{"formula": "SiI2OCH(CH3)2(ads) → SiIOCH(CH3)2(ads) + I(ads) on C54-TiSi2(131) (Si/Ti termination, a < b < c)", "xc": "optB88-vdW//rev-vdW-DF2", "remark": "not checked against measurements", "reaction energy (each species adsorbed separately) [eV]": -1.07}
{"formula": "aqueous-phase reaction of H3PO4, aided by H3O⁺, with the silicon nitride model compound SiF3-NHSiH3 to break the Si–N bond", "case": "3 additional explicit water molecules, 1 M preassociated etchant, associative pathway", "xc": "r2SCAN-D4/SMD//B3LYP-D4", "remark": "this method missed its lab check; the change with temperature is unreliable; ωB97M-V's Si-N barriers are far below those from measured etch rates", "log10 of the Eyring rate per bond in s⁻¹ (160 °C, 1 mol/L of preassociated etchant)": 5.3}
{"formula": "zinc orthostannate", "sg": "P4_122", "case": "Ta_{Zn}, substitutional site 4a, coordination number 6 with O ligands, mean bond length at the site 2.13 Å", "xc": "HSE06 hybrid DFT", "remark": "a lower state may be missing", "emission width at 300 K (hole capture at charge +2) [eV]": 0.61}
{"formula": "adsorbed Si3H8 → adsorbed SiH3SiHSiH3 + adsorbed H on Co/Si-terminated CoSi(100) bearing 2.6 acac ligands per nm²", "case": "1.56 nm² cell, acac: acetylacetonate", "xc": "RPBE//rev-vdW-DF2", "remark": "an adsorbate has partly split; it may split as it lands", "activation barrier from the adsorbed reactant [eV]": 0.27}
{"formula": "RhH(CO)4* dissociation to Rh(CO)4* + H* on CO/Rh(111) with 6.0 CO species/nm²", "case": "slab area 1.01 × 10⁻¹⁴ cm² per cell", "xc": "RPBE//rev-vdW-DF2", "remark": "the layer rearranges into a higher form than its reference, and a lower one may exist; any barrier to entering the layer is left out", "energy of the transition state relative to the gas-phase reactant [eV]": -0.80}
{"formula": "amorphous gallium-zinc oxide (5:1 Ga:Zn)", "case": "O atom (bonded to 3 Ga; 3.03 Å from the defect) at an O vacancy holding one H (charge -1; as H on metal; the missing O was bonded to 3 Ga; nearest metals Ga at 1.5 Å, Ga at 1.5 Å, Ga at 1.8 Å, Ga at 3.3 Å and Ga at 3.5 Å)", "xc": "r2SCAN meta-GGA", "remark": "not checked against measurements; a learned potential made the glass; metals trap two of the electrons; without the cell's charged background, about 0.2 eV higher per unit of positive charge; with the core hole its sign may differ", "initial-state O 1s binding-energy shift (relative to its element's mean in the defect-free film) [eV]": 0.17, "initial-state O 1s binding-energy shift (relative to the same atom without the defect) [eV]": -0.34}
{"formula": "nickel monosilicide", "sg": "Pnma", "case": "Rh diffusion by exchange with a vacancy, Ni sublattice, paired with V_Ni, lattice parameters b < a < c", "xc": "r2SCAN meta-GGA", "remark": "not checked against measurements; activation energies built on it missed their lab check", "migration barrier (along [010]) [eV]": 2.67, "upper bound on the migration barrier (in all three dimensions) [eV]": 2.76, "top of the highest hop in which the guest moves (above the lowest guest-vacancy pair) [eV]": 2.67}
{"formula": "amorphous gallium-zinc oxide (1:2 Ga:Zn)", "case": "Zn atom (bonded to 5 O; 3.74 Å from the defect) at an O vacancy holding one H (charge -1; as H on metal; the missing O was bonded to 1 Ga and 3 Zn; nearest metals Zn at 1.7 Å, Ga at 1.9 Å, Zn at 1.9 Å, Zn at 2.0 Å and Zn at 3.5 Å)", "xc": "r2SCAN meta-GGA", "remark": "not checked against measurements; a learned potential made the glass; it may ionize in a larger cell; metals trap two of the electrons, and in HSE06 such forms are almost never as stable as charge +1; without the cell's charged background, about 0.2 eV higher per unit of positive charge; with the core hole its sign may differ", "initial-state Zn 1s binding-energy shift (relative to its element's mean in the defect-free film) [eV]": 0.02, "initial-state Zn 1s binding-energy shift (relative to the same atom without the defect) [eV]": -0.06}
{"formula": "Mo(111) with one top-layer Mo atom replaced by Mg", "xc": "BEEF-vdW on rescaled rev-vdW-DF2 geometries", "remark": "the same calculation in rev-vdW-DF2 missed its lab check on pure metals", "substitution energy (Mg taken from solid Mg, Mo returned to solid Mo) [eV]": -0.87, "segregation energy (from the like site 5.2 Å deep, negative if this site is favored) [eV]": -2.14}
{"formula": "4H-silicon carbide", "case": "(Mg_{Si} + As_{Si}) complex, 4H polytype, charge -1, C1 symmetry, local vibrational mode: the 2nd highest of 5, mostly of atoms other than the defect's Mg, in a phonon gap", "xc": "r2SCAN meta-GGA", "remark": "the structure may be metastable in r2SCAN", "share of the mode's kinetic energy (on a C 2.06 Å from the defect's Mg)": 0.54, "share of the mode's kinetic energy (on the defect's Mg)": 0.08, "share of the mode's kinetic energy (on a C 2.07 Å from the defect's Mg)": 0.07}
{"formula": "amorphous indium-gallium oxide (1:5 In:Ga)", "case": "O atom (neighbours Ga at 1.79 Å (which has 4 O), Ga at 1.84 Å (4 O), Ga at 1.95 Å (6 O); 3.03 Å from the defect) at an O vacancy holding one H (charge +1; as H on metal; the missing O was bonded to 4 Ga; nearest metals Ga at 1.9 Å, Ga at 2.1 Å, Ga at 2.5 Å, Ga at 2.7 Å and Ga at 3.0 Å)", "xc": "r2SCAN ΔSCF", "remark": "not checked against measurements; a learned potential made the glass; the structure isn't a minimum in HSE06; includes a lasting rearrangement of the glass; without the cell's charged background, about 0.2 eV higher per unit of positive charge", "core-level O 1s binding-energy shift (relative to its element's mean in the defect-free film) [eV]": -0.03}
{"formula": "clean ZrN(100) surface", "case": "etch step *NH2 + *NH → *N + NH3(g) (NH3 forming from NH2 and a neighbouring NH; once the site has reacted with 3 HCl), periodic surface cell, 1.36 nm² in area", "xc": "r2SCAN+rVV10", "remark": "not checked against measurements; a higher saddle may lie on the way; its electronic state is in doubt; the initial surface may have a lower form; the saddle covers only a later part of the step", "activation barrier [eV]": 0.53, "overall barrier (largest rise from any state to a later one, desorption included) [eV]": 1.38}
{"formula": "α-PbO2-type TiO2 with 1 Ga for Ti and 1 V for Ti in 16 formula units", "case": "lowest arrangement found, stress-free", "xc": "DFT (PBEsol)", "remark": "the same calculation in r2SCAN+rVV10 missed its lab check; these methods wrongly put other TiO2 phases below rutile; the α-PbO2-type cell's phonons weren't tested", "energy relative to the rutile phase [meV per formula unit]": -22.9}
{"formula": "B on the Si site near the interface of SiO2 on Si(001)", "case": "at a depth of 0.6 Å in the Si from interface 1", "xc": "TASK", "remark": "one site in one model; one charge is only metastable; the same calculation in HSE06 missed its lab check", "transition level above valence band of Si (+1/0) [eV]": -0.64}
{"formula": "gallium phosphide", "case": "(V_{Ga} + N_{P}) complex, charge -3, C3v symmetry, local vibrational mode: the highest of 2, 2-fold degenerate", "xc": "r2SCAN meta-GGA", "share of the mode's kinetic energy (on the defect's N)": 0.92, "share of the mode's kinetic energy (on a Ga 1.92 Å from the defect's N, the highest in share of 3 such)": 0.03, "share of the mode's kinetic energy (on a Ga 1.92 Å from the defect's N, the 2nd highest in share of 3 such)": 0.03, "share of the mode's kinetic energy (on a Ga 1.92 Å from the defect's N, the 3rd highest in share of 3 such)": 0.03}
{"formula": "formation of Ti(CH3CH(CH3)O)3(SiH3) and CH3CH(CH3)OH from Ti(CH3CH(CH3)O)4 and SiH4 in the gas phase", "xc": "ωB97X-D3(BJ)", "activation entropy at 298 K and 1 bar (from separated reactants, singlet path) [J/(mol K)]": -145.9, "zero-point contribution to the activation enthalpy (from separated reactants, singlet path) [kJ/mol]": -2.2}
{"formula": "silicon", "case": "(Mn_{i} + B_{Si}) complex, total magnetic moment 5 μB for q = +1 and 4 μB for q = 0", "xc": "DD-r2SCAN", "transition level above valence band (+1/0) [eV]": 0.68, "transition level below conduction band (+1/0) [eV]": 0.47}
{"formula": "a single Pt adatom on Au(111) under 3% of biaxial compression", "xc": "RPBE", "remark": "not checked against measurements", "hopping diffusion barrier in the easiest direction [eV]": 0.081}
{"formula": "neutral complex [Hf(C6H4O2)2(H2O)3] in water", "case": "distorted pentagonal bipyramidal, singlet, ligand bound by 4 phenolic O; ligand, in any protonation state: catecholate", "xc": "ωB97M-V/SMD//B3LYP-D4 with no outer waters", "lowest Wiberg bond order from Hf to the ligand's phenolic O": 0.53, "highest Wiberg bond order from Hf to the ligand's phenolic O": 0.70, "lowest Wiberg bond order from Hf to water": 0.34, "highest Wiberg bond order from Hf to water": 0.36}
{"formula": "monoclinic zirconium dioxide", "case": "(Ta_{Zr} + Ca_{Zr}) complex, charge -2, spin 1/2, about C1 symmetry, nucleus: O with 1 Zr at 1.98 Å, 1 Ta at 2.00 Å and 1 Ca at 2.35 Å, 2.0 Å from the atom with the most spin", "xc": "r2SCAN on HSE06 geometries", "remark": "in a test radical the isotropic part was over 25% off the all-electron value", "isotropic ¹⁷O hyperfine coupling a [MHz]": 2.89, "axial ¹⁷O hyperfine coupling b (A∥ = a + 2b) [MHz]": -1.65}
{"formula": "InAlP2 in the P-4m2 structure with 6.25% substitution of Al by Be (6.8×10²⁰ cm⁻³)", "case": "alloy with chemical order, periodic uncharged dopants, r2SCAN-optimized lattice of the undoped material, site-symmetry group -42m", "xc": "r2SCAN meta-GGA", "remark": "not checked against measurements", "mean nearest-neighbor distance of Be [Å]": 2.252, "displacement of Be from the lattice site [Å]": 0.00, "mean nearest-neighbor distance of the replaced atom in the undoped host [Å]": 2.389}
{"formula": "Sn replacing Ga near the interface of an amorphous Al2O3 layer on amorphous InGa3Zn2O8", "case": "0.7 Å from interface 1 in a-InGa3Zn2O8, coordinated by 4 O", "xc": "HSE06 hybrid DFT", "remark": "one site in one model", "net spin moment (charge state 0) [μB]": 1, "length of the Sn atom's shortest bond, to O (charge state 0) [Å]": 2.059, "intrinsic atomic orbital (IAO) charge of the Sn atom (charge state 0) [e]": 1.36, "largest Hirshfeld spin of one atom, on Sn (charge state 0) [μB]": 0.43}
{"formula": "hafnon (hafnium silicate)", "case": "Y_{Hf}, charge 0, spin 1/2, about C1 symmetry, nucleus: Si with 4 O at 1.60 to 1.66 Å, 1.66 Å from the atom with the most spin", "xc": "DD-PBE0 on HSE06 geometries", "remark": "the defect's images may have set the spin's place", "net spin on the atom (in its Voronoi cell) [electrons]": -0.008}
{"formula": "thermal ALD of CuAl on Al/Cu-terminated η2-CuAl(001) (axes b < c < a) from Cu(hfac)2, then Al(C2H5)3", "case": "doses: 10 Pa for 2 s then 100 Pa for 10 s, with 5 s purges, hfac: hexafluoroacetylacetonate", "xc": "a mean-field microkinetic model on r2SCAN+rVV10//rev-vdW-DF2 (worse than guessing on published processes)", "remark": "this model missed its lab check; the precursor already loosens a ligand as it lands; the model has no sink for the precursor's carbon, so any that stays limits growth; saturation is unsure, as dense layers rebuild the surface; no growth of CuAl, with solid Al2O3 favoured; that may be false, as this functional puts deposition too far uphill", "net Al growth per cycle (100 °C) [atoms/nm²]": 0.00, "net Cu growth per cycle (100 °C) [atoms/nm²]": 0.00}
{"formula": "clean RuAl(110) surface", "case": "C atom (bonded to H, C and 2 Co, and to Al of the surface) of intact adsorbed dicobalt hexacarbonyl tert-butylacetylene, θ = 1.00 nm⁻²", "xc": "RPBE ΔSCF on r2SCAN+rVV10 geometries", "remark": "its lab check passed, but had no case like this; partly dissociated, with a bond stretched by over 18%; at best metastable, as a reacted form is lower", "core-level C 1s binding energy (from the Fermi level, calibrated to one measured line) [eV]": 283.97}
{"formula": "beta-gallium(III) oxide", "sg": "C2/m", "case": "(Zn_{Ga} + N_{O}) complex, charge +2, spin 1, on the Ga site with 4 O at a mean 1.84 Å and the O site with 3 Ga at a mean 1.91 Å, about C1 symmetry, nucleus: N with 1 O at 1.27 Å and 1 Zn at 2.20 Å, part of the defect and with the most spin", "xc": "HSE06 hybrid DFT", "remark": "the ground state is unsure", "principal ¹⁴N hyperfine value (smallest in size) [MHz]": -15.0, "principal ¹⁴N hyperfine value (middle in size) [MHz]": 40.6, "principal ¹⁴N hyperfine value (largest in size) [MHz]": 44.3, "core-polarization part of the isotropic ¹⁴N hyperfine coupling [MHz]": -36.7}
{"formula": "fluorinated m-HfO2(001) with 7.6 bridging F/nm²", "case": "Si atom (in H6NSi2; bonded to 3 H and N; one of 2 alike) of reacted trisilylamine (split into H6NSi2 (on Hf) and SiH3 (on O)), θ = 0.95 nm⁻²", "xc": "PBEsol ΔSCF on r2SCAN+rVV10 geometries", "remark": "not checked against measurements; one of several forms of this termination; the surface is metastable, as it has a lower form; other products may be lower", "core-level Si 2p3/2 binding-energy shift (relative to Si bonded to 3 H and N in gaseous SiH3(NSi2H6)) [eV]": -0.96}
{"formula": "(0001) surface of β-Si3N4 with NH2 and NH coverages of 6.0 and 6.0 nm⁻²", "case": "N atom (in a molecule with no bond to the surface; bonded to 2 C and Mo; accepting an H bond from N; one of 2 alike) of intact adsorbed Mo(NtBu)2(NMe2)2, θ = 0.67 nm⁻²", "xc": "r2SCAN ΔSCF on r2SCAN+rVV10 geometries", "remark": "not checked against measurements", "core-level N 1s binding-energy shift (relative to N bonded to 2 C and Mo in gaseous Mo(NtBu)2(NMe2)2) [eV]": -0.55, "initial-state part of the N 1s shift (relative to N bonded to 2 C and Mo in gaseous Mo(NtBu)2(NMe2)2) [eV]": 0.21, "final-state (screening) part of the N 1s shift (relative to N bonded to 2 C and Mo in gaseous Mo(NtBu)2(NMe2)2) [eV]": -0.76}
{"formula": "gallium arsenide", "case": "Ta_{i}, charge +1, spin 1, about C3v symmetry, nucleus: Ga with 4 As at 2.44 to 2.45 Å, 4.7 Å from the atom with the most spin, mean of 6 alike", "xc": "HSE06 hybrid DFT", "remark": "the isotropic part lacks core polarization", "isotropic ⁶⁹Ga hyperfine coupling a [MHz]": 20.3, "axial ⁶⁹Ga hyperfine coupling b (A∥ = a + 2b) [MHz]": 0.98}
{"formula": "paratellurite (tellurium dioxide)", "case": "Sr_{Te}, dopant-favourable growth limit, (Δμ_Sr, Δμ_Te) = (-6.32, -0.61) eV with respect to the elements", "xc": "r2SCAN with HSE06 band edges", "remark": "not converged with the cell's size; not checked against measurements", "formation energy with Fermi level at valence band top (charge 0) [eV]": 2.71, "formation energy with Fermi level at valence band top (charge -2) [eV]": 5.32, "formation energy with Fermi level in mid gap [eV]": 1.15}
{"formula": "non-crystalline ZrF4", "case": "reaction Zr(OCH3)2* + F* + CH3OH(g) → Zr(OCH3)3* + HF(g) at a top Zr atom (originally bonded to 6 F), periodic surface cell, 1.39 nm² in area", "xc": "rev-vdW-DF2//r2SCAN+rVV10", "remark": "not checked against measurements; a state may be metastable; one site of one small amorphous model", "reaction energy of the ligand's uptake [eV]": 0.27}
{"formula": "aluminum nitride", "case": "(Zr_{Al} + Be_{Al}) complex, charge +1, spin 1/2, about C1 symmetry, nucleus: N with 4 Al at 1.89 to 1.90 Å, 2.87 Å from the atom with the most spin", "xc": "r2SCAN on HSE06 geometries", "quadrupole coupling eQVzz/h of ¹⁴N [MHz]": 0.22, "net spin on the atom (in its Voronoi cell) [electrons]": 0.051}